DFT results

## InGaZnO4 (amorphous), Ga atom (with a share of the trapped electrons; neighbours O at 1.90, 1.92 and 1.94 Å; nearest metal Zn at 2.59 Å; 3.98 Å from the defect) at an O vacancy holding one H (charge -1; as H on metal; the missing O was bonded to 1 In, 2 Ga and 1 Zn; nearest metals Ga at 1.8 Å, Ga at 2.1 Å, In at 2.3 Å, Zn at 2.4 Å and In at 3.7 Å)
LAK on r2SCAN geometries results
remark: such values missed their lab check; a learned potential made the glass; metals trap two of the electrons, and in HSE06 such forms are almost never as stable as charge +1
NQCC C_Q for Ga-71: 11.5 MHz
quadrupole asymmetry parameter η: 0.56